At the r2SCAN meta-GGA level, triclinic Rb$_{3}$CuO$_{3}$ (P-1, no. 2) shows a formation energy of -1.17 eV/atom. According to r²SCAN+rVV10, triclinic C$_{14}$H$_{13}$O$_{5}$P (P-1, no. 2) has a formation energy of -0.43 eV/atom. At the r2SCAN meta-GGA level, monoclinic La$_{5}$Zn$_{4}$ (C2/m, no. 12) shows a formation energy of -0.23 eV/atom. According to r²SCAN+rVV10, rhombohedral LiBr$_{3}$ (R-3m, no. 166) has a formation energy of -0.83 eV/atom. According to r2SCAN meta-GGA, orthorhombic HfTa$_{2}$N$_{4}$ (Cmcm, no. 63) has a formation energy of -1.44 eV/atom. According to r2SCAN meta-GGA, rhombohedral ScMgAu$_{4}$Zn$_{2}$ (R-3m, no. 166) has a formation energy of -0.52 eV/atom. According to r2SCAN meta-GGA, hexagonal Ti$_{5}$As$_{3}$ (P6$_{3}$/mcm, no. 193) has a formation energy of -0.96 eV/atom. At the r²SCAN+rVV10 level, tetragonal Hg$_{5}$In$_{2}$Se$_{8}$ (I-4m2, no. 119) shows a formation energy of -0.39 eV/atom. At the r²SCAN+rVV10 level, CaLa2CoBi (P4/mmm) shows a formation energy of -0.50 eV/atom. According to r²SCAN+U, BaLa2TiO5 (Immm) has a formation energy of -3.34 eV/atom. At the r²SCAN+rVV10 level, trigonal NaInZrBr$_{6}$ (P-31c, no. 163) shows a formation energy of -1.43 eV/atom. According to r²SCAN+rVV10, orthorhombic KBeScTe$_{3}$ (Cmcm, no. 63) has a formation energy of -1.12 eV/atom. At the r2SCAN meta-GGA level, monoclinic La$_{8}$Co$_{4}$Au (C2/m, no. 12) shows a formation energy of -0.09 eV/atom. At the r2SCAN meta-GGA level, tetragonal Mg$_{4}$Zr (I4/mmm, no. 139) shows a formation energy of 0.01 eV/atom. According to r2SCAN meta-GGA, cubic W$_{2}$Fe$_{21}$P$_{6}$ (Fm-3m, no. 225) has a formation energy of -0.14 eV/atom. According to r²SCAN+rVV10, Rb4AsBr (C2/c, No. 15) has a formation energy of -0.90 eV/atom. At the r2SCAN meta-GGA level, monoclinic FeCo$_{5}$ (C2/m, no. 12) shows a formation energy of -0.07 eV/atom. At the r²SCAN+rVV10 level, orthorhombic Cs$_{2}$SrCl$_{4}$ (Pbam, no. 55) shows a formation energy of -2.57 eV/atom. According to r²SCAN+rVV10, rhombohedral Rb$_{2}$SmInI$_{6}$ (R3, no. 146) has a formation energy of -1.42 eV/atom. At the r2SCAN meta-GGA level, tetragonal La$_{3}$Cu$_{2}$ (P4/mbm, no. 127) shows a formation energy of -0.07 eV/atom. According to r2SCAN meta-GGA, orthorhombic YAgAs$_{2}$ (Pnma, no. 62) has a formation energy of -0.86 eV/atom. At the r2SCAN meta-GGA level, Sc4SiAsTe2 (P2/m) shows a formation energy of -1.31 eV/atom. At the r2SCAN meta-GGA level, hexagonal ErPdZn (P-62m, no. 189) shows a formation energy of -0.80 eV/atom. At the r2SCAN meta-GGA level, tetragonal Sr$_{2}$RuRhGe$_{2}$ (P-4m2, no. 115) shows a formation energy of -0.65 eV/atom.